With r2SCAN+D3(BJ), we obtain for V substituting for Nb in Nb3Au (Pm-3n) (8.33% V) a density of states within about 0.4 eV of the Fermi level of 1.044 states/eV per atom, a spin polarisation near the Fermi level of 8.85 %, a net spin moment of the cell of 3.82 μB and a largest spin moment on one atom of 1.621 μB. Calculations on Pt<sub>4</sub>CoZn<sub>3</sub> (#69) with SevenNet-l3i5 (machine-learned potential) yield a volume of 14.4 Å³/atom. Calculations on Zr substituting for Al (site 2 of 3) in FeAl6 (Cmcm) (1 in 24) with MS-B86bl (remark: doubtful: it includes the strain energy of another functional's geometry) yield a substitution energy of -0.39 eV. With HSE12, we obtain for a neutral Ru vacancy (4-fold site) in CaRu6P4 (P-6m2) (33-atom cell) a density of states within about 0.4 eV of the Fermi level of 0.300 states/eV per atom. With HSE06, we obtain for a sheet of Sc2As2STe5 a computed band gap of 0.81 eV. With r2SCAN+D3(BJ)-ATM, we obtain for the neutral antimony vacancy (VSb) in B<sub>4</sub>P<sub>2</sub>AsSb (#160) (72-atom cell, from the pure elements) (remark: doubtful: it includes the strain energy of another functional's geometry) a formation energy of 3.11 eV. Calculations on a (001)-oriented surface of LiLaGe<sub>2</sub> (#62) (5.4 Å film) with HSE06 (remark: doubtful: this k-mesh is coarse for a metal) yield an electron affinity of 2.93 eV. Calculations on a (110)-oriented surface of TaMo<sub>8</sub> (#139) (6.7 Å film) with PBEsol yield a density of states within about 0.2 eV of the Fermi level of 0.974 states/eV per atom. Calculations on nickel on the aluminum site (NiAl) (8-fold site) in Pd<sub>5</sub>Al<sub>3</sub> (#55) (1 in 12) with r2SCAN+rVV10 yield a substitution energy of 1.73 eV. Calculations on Y substituting for W in hexagonal WSi2 (P6222) (1 in 9) with r2SCAN yield a substitution energy of 1.38 eV. With SCAN, we obtain for Nb<sub>2</sub>TaV<sub>2</sub>Al (#12) a computed band gap of 0.00 eV. With r2SCAN, we obtain for a (11-20)-oriented surface of YGa<sub>3</sub>Al<sub>2</sub> (#164) (6.8 Å film) a work function of 3.89 eV.